First-principles data

crystal, space group, theory, thermal expansion coefficient along the c axis at 300 K from a machine-learned potential [ppm/°C]
HfW4C5, R-3m, "a learned potential, quasi-harmonic to first order, on a structure that the potential relaxed and DFT didn't", 3.3
BeMnAl2O6, Pnma, "a learned potential, quasi-harmonic to first order, on a structure that the potential relaxed and DFT didn't", 5.8
orthorhombic Hg₂AuRh₃Y₂, Pmmm, "a learned potential, quasi-harmonic to first order, on a structure that the potential relaxed and DFT didn't", 8.3
Ti3V2MoB12, P6/mmm, "a learned potential, quasi-harmonic to first order, on a structure that the potential relaxed and DFT didn't", 9.0
tetragonal ZnSiN₂ (zinc silicon nitride), I4̄2d, "a learned potential, quasi-harmonic to first order, on a structure that the potential relaxed and DFT didn't", 0.4